formula & space group & system & functional & remark & result \\
\hline
bond scission in a free Mo(C$_{2}$H$_{4}$) molecule yielding Mo and C$_{2}$H$_{4}$ & - & - & CCSD(T)//ωB97X-D3(BJ) & not checked against measurements & BDE(0 K) 0.72 eV \\
Si2ON2 & Cmc21 & Ni on Si's site & r²SCAN with HSE06 band edges & a further charge may be stable; this method missed its lab check & highest stable charge state 1 e \\